First-principles data

When a bilayer of GaSe-type GaInS2 (S-In-Ga-S from the bottom) on HfSe2 in AbC CbbC stacking (sites lettered from the bottom, anions in capitals, strained to a common lattice) is calculated with HSE06-D3(BJ) on r²SCAN+rVV10 geometries (remark: not checked against measurements; sensitive to the layer spacing, which this method didn't relax), the energy relative to AbC AccA stacking is 115.84 meV per unit cell.
We ran optB86b-vdW on a bilayer of GaSe-type Ga2SSe (S-Ga-Ga-Se from the bottom) on ZrS2 midway between AbC AccA and AbC BaaB stacking (sites lettered from the bottom, anions in capitals, strained to a common lattice) (remark: not checked against measurements; sensitive to the choice of valence shells) and found that its energy relative to AbC AccA stacking is 18.67 meV per unit cell and its interlayer gap Δz between the interfacial atomic planes is 3.141 Å.